Calculated properties

Task: estimate the r2SCAN+rVV10 result for NaVO2(IO3)2·H2O (No. 4).
Answer: energy cost of exfoliation per unit area (ΔE_exf) 54.0 meV Å⁻², layer exfoliation energy (ΔE_exf) 81 meV per atom and exfoliation energy without layer relaxation 70.2 meV Å⁻²

Task: estimate the r2SCAN+rVV10 result for SnI2O6F2 (No. 4).
Answer: energy cost of exfoliation per unit area (ΔE_exf) 29.0 meV Å⁻², layer exfoliation energy (ΔE_exf) 85 meV per atom and single-layer ionization energy (IE) 7.63 eV

Q: What does r2SCAN+rVV10 give for Ga2Mg3Cl8 (No. 12)?
A: The energy cost of exfoliation per unit area (ΔE_exf) is 11.3 meV Å⁻², the layer exfoliation energy (ΔE_exf) is 41 meV per atom, the exfoliation energy without layer relaxation is 13.9 meV Å⁻² and the single-layer ionization energy (IE) is 6.51 eV.

Q: What does r2SCAN+rVV10 give for C8H8Cu3I3N6S (No. 2)?
A: The energy cost of exfoliation per unit area (ΔE_exf) is 20.2 meV Å⁻², the layer exfoliation energy (ΔE_exf) is 26 meV per atom and the single-layer ionization energy (IE) is 4.09 eV.

Task: estimate the r2SCAN+rVV10 result for Ta2Ba3O7 (No. 65).
Answer: energy cost of exfoliation per unit area (ΔE_exf) 30.5 meV Å⁻², layer exfoliation energy (ΔE_exf) 41 meV per atom, E_exf (lower-energy stacking) 31.3 meV Å⁻², N(EF) of the monolayer 0.40 per eV per atom and monolayer work function 2.66 eV

Q: What does r2SCAN+rVV10 give for BaSrPt (P3m1)?
A: The energy cost of exfoliation per unit area (ΔE_exf) is 36.7 meV Å⁻², the layer exfoliation energy (ΔE_exf) is 209 meV per atom, the E_exf (lower-energy stacking) is 37.4 meV Å⁻², the N(EF) of the monolayer is 0.82 per eV per atom and the vacuum potential jump across the isolated layer is 0.02 eV.

Q: What does r2SCAN+rVV10 give for Sn3PoS8 (No. 166)?
A: The energy cost of exfoliation per unit area (ΔE_exf) is 15.5 meV Å⁻², the layer exfoliation energy (ΔE_exf) is 62 meV per atom and the E_exf (lower-energy stacking) is 15.9 meV Å⁻².

Q: What does r2SCAN+rVV10 give for V2PdS6 (No. 12)?
A: The energy cost of exfoliation per unit area (ΔE_exf) is 25.1 meV Å⁻², the layer exfoliation energy (ΔE_exf) is 77 meV per atom, the N(EF) of the monolayer is 0.17 per eV per atom, the energy overlap between the valence and conduction bands of a single layer is 0.46 eV and the monolayer work function is 5.81 eV.

Q: What does r2SCAN+rVV10 give for Bi2SrTe4 (No. 166)?
A: The energy cost of exfoliation per unit area (ΔE_exf) is 18.2 meV Å⁻², the layer exfoliation energy (ΔE_exf) is 45 meV per atom and the single-layer ionization energy (IE) is 5.84 eV.

Q: What does r2SCAN+rVV10 give for AgYP2S6 (No. 163)?
A: The energy cost of exfoliation per unit area (ΔE_exf) is 15.4 meV Å⁻², the layer exfoliation energy (ΔE_exf) is 53 meV per atom, the single-layer ionization energy (IE) is 6.48 eV and the electron affinity of the monolayer is 3.99 eV.

Task: estimate the r2SCAN+rVV10 result for SnPb2At6 (No. 12).
Answer: energy cost of exfoliation per unit area (ΔE_exf) 13.6 meV Å⁻², layer exfoliation energy (ΔE_exf) 82 meV per atom and single-layer ionization energy (IE) 5.73 eV

Q: What does r2SCAN+rVV10 give for Ta2Te3 (No. 11)?
A: The energy cost of exfoliation per unit area (ΔE_exf) is 23.3 meV Å⁻², the layer exfoliation energy (ΔE_exf) is 85 meV per atom, the N(EF) of the monolayer is 0.25 per eV per atom, the energy overlap between the valence and conduction bands of a single layer is 0.14 eV and the monolayer work function is 4.53 eV.

Task: estimate the r2SCAN+rVV10 result for PaLiI4 (No. 12).
Answer: energy cost of exfoliation per unit area (ΔE_exf) 12.0 meV Å⁻², layer exfoliation energy (ΔE_exf) 63 meV per atom and E_exf (lower-energy stacking) 12.4 meV Å⁻²

Q: What does r2SCAN+rVV10 give for C2H6CuISe (No. 14)?
A: The energy cost of exfoliation per unit area (ΔE_exf) is 12.1 meV Å⁻², the layer exfoliation energy (ΔE_exf) is 21 meV per atom, the single-layer ionization energy (IE) is 4.64 eV and the electron affinity of the monolayer is 1.60 eV.

Q: What does r2SCAN+rVV10 give for BaSrZn3 (Cmcm)?
A: The energy cost of exfoliation per unit area (ΔE_exf) is 36.6 meV Å⁻², the layer exfoliation energy (ΔE_exf) is 71 meV per atom, the N(EF) of the monolayer is 0.80 per eV per atom, the monolayer work function is 2.47 eV and the vertical distance between the top and bottom atoms of a layer is 11.97 Å.

Q: What does r2SCAN+rVV10 give for Be2(AsO4)(OH)·2H2O (No. 14)?
A: The energy cost of exfoliation per unit area (ΔE_exf) is 50.0 meV Å⁻², the layer exfoliation energy (ΔE_exf) is 83 meV per atom, the exfoliation energy without layer relaxation is 90.5 meV Å⁻² and the single-layer ionization energy (IE) is 6.88 eV.